formula  symmetry  method  volume-specific absorption cross-section σ_abs/V of a small sphere in H₂O (400–700 nm) [μm²/μm³]  volume-specific absorption cross-section σ_abs/V of a small sphere in H₂O (700–1350 nm) [μm²/μm³]
Rh3PdGe2  Pmc2_1, No. 26  r²SCAN  16  4.4
Pd2Cu2Ag3  Cmmm, No. 65  r²SCAN  22  5.1